[DFT-r2SCAN] Ag2Ba3Sn7 in Cmmm, No. 65: lightness in the CIE L*a*b* color space = 80, a* = 0.00, CIELAB yellow-blue coordinate b* = 4, C*_ab = 4
[DFT-r2SCAN] GaIrZr4 in I422, No. 97: lightness in the CIE L*a*b* color space = 79, a* = 1, CIELAB yellow-blue coordinate b* = 2, C*_ab = 2
[DFT-r2SCAN] La2Pd2Ge3 in Cmcm: lightness in the CIE L*a*b* color space = 75, a* = -2, CIELAB yellow-blue coordinate b* = 1, C*_ab = 2
[DFT-r2SCAN] Ga2ScZn2Zr in P-3m1, No. 164: lightness in the CIE L*a*b* color space = 75, a* = -1, CIELAB yellow-blue coordinate b* = 5, C*_ab = 5
[DFT-r2SCAN] BaMgAg in Pnma: lightness in the CIE L*a*b* color space = 83, a* = -1, CIELAB yellow-blue coordinate b* = 8, C*_ab = 8
[DFT-r2SCAN] AgPt2Rh in R-3m, No. 166: lightness in the CIE L*a*b* color space = 88, a* = -1, CIELAB yellow-blue coordinate b* = 5, C*_ab = 5
[r2SCAN+U] CrF4In2 in I4/mmm, No. 139: lightness in the CIE L*a*b* color space = 37, a* = 0.00, CIELAB yellow-blue coordinate b* = -8, C*_ab = 8
[DFT-r2SCAN] CaNi3PtB in P6/mmm: lightness in the CIE L*a*b* color space = 78, a* = 1, CIELAB yellow-blue coordinate b* = 3, C*_ab = 3
[DFT-r2SCAN] LaPd2Si2 in P4/nmm, No. 129: lightness in the CIE L*a*b* color space = 74, a* = 3, CIELAB yellow-blue coordinate b* = 3, C*_ab = 4
[DFT-r2SCAN] CuP2Sn in I-42d, No. 122: lightness in the CIE L*a*b* color space = 56, a* = -6, CIELAB yellow-blue coordinate b* = -9, C*_ab = 11
[r2SCAN+rVV10] C (carbon) in R-3m, No. 166: lightness in the CIE L*a*b* color space = 55, a* = 1, CIELAB yellow-blue coordinate b* = 1, C*_ab = 1
[DFT-r2SCAN] six-layer hexagonal barium ruthenate: lightness in the CIE L*a*b* color space = 46, a* = -7, CIELAB yellow-blue coordinate b* = -6, C*_ab = 10
[DFT-r2SCAN] La3Mg5 in Cmmm, No. 65: lightness in the CIE L*a*b* color space = 81, a* = -1, CIELAB yellow-blue coordinate b* = 4, C*_ab = 5
[DFT-r2SCAN] VMnFeGe in F-43m: lightness in the CIE L*a*b* color space = 84, a* = 4, CIELAB yellow-blue coordinate b* = -3, C*_ab = 5
[DFT-r2SCAN] ScSeTeY in R3m, No. 160: lightness in the CIE L*a*b* color space = 64, a* = 8, CIELAB yellow-blue coordinate b* = 13, C*_ab = 16
[DFT-r2SCAN] Al3NbRh2 in P4/mmm, No. 123: lightness in the CIE L*a*b* color space = 77, a* = 0.00, CIELAB yellow-blue coordinate b* = 3, C*_ab = 3
[DFT-r2SCAN] B2Co2N3Sc3 in I4/mmm, No. 139: lightness in the CIE L*a*b* color space = 68, a* = -2, CIELAB yellow-blue coordinate b* = 2, C*_ab = 3
[DFT-r2SCAN] Ni3Sn-type lanthanum trialuminide in P63/mmc, No. 194: lightness in the CIE L*a*b* color space = 83, a* = -1, CIELAB yellow-blue coordinate b* = 1, C*_ab = 1
[DFT-r2SCAN] Ni3CuGa2 in P-3m1: lightness in the CIE L*a*b* color space = 77, a* = 0.00, CIELAB yellow-blue coordinate b* = 12, C*_ab = 12
[DFT-r2SCAN] C2LaTc2 in Fddd, No. 70: lightness in the CIE L*a*b* color space = 75, a* = 5, CIELAB yellow-blue coordinate b* = 4, C*_ab = 7
[DFT-r2SCAN] CaZr2Zn3 in P4/mmm: lightness in the CIE L*a*b* color space = 77, a* = -2, CIELAB yellow-blue coordinate b* = 1, C*_ab = 3
[r2SCAN+rVV10] AgAuIn2Se4 in I-42m, No. 121: lightness in the CIE L*a*b* color space = 57, a* = 3, CIELAB yellow-blue coordinate b* = 0.00, C*_ab = 3
[DFT-r2SCAN] Zr2Zn3Ga3 in Pmmm: lightness in the CIE L*a*b* color space = 77, a* = -3, CIELAB yellow-blue coordinate b* = -4, C*_ab = 4
[DFT-r2SCAN] AgAl7Sr2 in P4mm, No. 99: lightness in the CIE L*a*b* color space = 82, a* = 2, CIELAB yellow-blue coordinate b* = -1, C*_ab = 2
[DFT-r2SCAN] AlZn11Zr in C2/m, No. 12: lightness in the CIE L*a*b* color space = 83, a* = 0.00, CIELAB yellow-blue coordinate b* = -4, C*_ab = 4
[DFT-r2SCAN] AuCuZr2 in Pmma, No. 51: lightness in the CIE L*a*b* color space = 80, a* = -2, CIELAB yellow-blue coordinate b* = -3, C*_ab = 4
[DFT-r2SCAN] H5PaTc in Immm, No. 71: lightness in the CIE L*a*b* color space = 73, a* = 4, CIELAB yellow-blue coordinate b* = -2, C*_ab = 5
[DFT-r2SCAN] S2SbSc4 in Cmcm, No. 63: lightness in the CIE L*a*b* color space = 72, a* = 0.00, CIELAB yellow-blue coordinate b* = 12, C*_ab = 12
[DFT-r2SCAN] Ga4LaNi6 in P-6m2, No. 187: lightness in the CIE L*a*b* color space = 79, a* = 0.00, CIELAB yellow-blue coordinate b* = 10, C*_ab = 10
[DFT-r2SCAN] AsMg2Pd8 in Immm, No. 71: lightness in the CIE L*a*b* color space = 81, a* = 0.00, CIELAB yellow-blue coordinate b* = 5, C*_ab = 5
[DFT-r2SCAN] Mg5Sn6 in C2/m, No. 12: lightness in the CIE L*a*b* color space = 85, a* = 4, CIELAB yellow-blue coordinate b* = -4, C*_ab = 5
[DFT-r2SCAN] Al2Pd2Sr in P4/nmm, No. 129: lightness in the CIE L*a*b* color space = 88, a* = -5, CIELAB yellow-blue coordinate b* = 9, C*_ab = 11